Computed values

r²SCAN+rVV10 predicts that a free-standing (010) film of 6 cation layers cut from polar orthorhombic (Pca21) Hf0.5Zr0.5O2 (polar axis c, Hf and Zr in alternate planes, 2×1 cell, bare, doped with 2 N for O and 1 O vacancy per 53 Å² cell, dopants in the second cation layer) (remark: this method missed its lab check; the doped film is only metastable with the dopants in the middle; includes a rearrangement of a face with the dopants in the middle) has an energy change on dopant segregation from the middle of the slab (negative if energetically preferred) of -0.142 eV per N.